Formula, Space group, Method, Result
Sc6VBi2, P-62m, r²SCAN, n(Sc 3d) per atom summed over filled states 1.8; occupied Sc 3d band centre relative to EF -1.22 eV; n(V 3d) per atom summed over filled states 4.0; occupied V 3d band centre relative to EF -1.11 eV; n(Bi 6s) per atom summed over filled states 1.7; occupied Bi 6s band centre relative to EF -11.47 eV
Ba₃RhGa₃, C2/m, r²SCAN, shear modulus 11.6 GPa; modulus of elasticity in tension 30.3 GPa; Poisson's ratio 0.31; crystal density 5.60 g/cm³; K 24.6 GPa; universal anisotropy factor AU 1.1
BaCuZnF₇, P2₁/c, r²SCAN, CBM effective mass 25.00 m_e
LaPt₄ZnAl₂, R-3m, r²SCAN, dNN(Pt–Zn) 2.54 Å; dNN(Pt–Al) 2.55 Å; dNN(La–Pt) 3.14 Å
Sc4Ir2Al, R-3m, r²SCAN, main component Vzz of the EFG tensor at Al -0.69 ×10²¹ V/m²; EFG asymmetry parameter η at the Al site 0.00; modulus of the aluminum nuclear quadrupole coupling e²Qq/h 2.45 MHz; highest NQR transition frequency for Al 0.734 MHz
Pu₂RuAg, P4/mmm, r²SCAN, R at λ = 450 nm 53 %; R at λ = 550 nm 58 %; R at λ = 633 nm 58 %; R at λ = 650 nm 58 %
La₂Cu₃, Cmce, r²SCAN, average volume of lanthanum atoms by Bader partitioning 24.1 Å3; average volume of copper atoms by Bader partitioning 18.8 Å3
K2LiPaS4, P2/m, HSE, calculated direct band gap 2.91 eV; calculated SOC-corrected band gap 2.68 eV; calculated lowest direct energy gap with spin–orbit effects 2.70 eV